Computed values

Q: What does HSE06 give for 6H-SiC in P63mc (started as P63mc)?
A: The calculated band gap is 2.94 eV.
When it is measured, the band gap is 2.86 eV (6H, 300 K).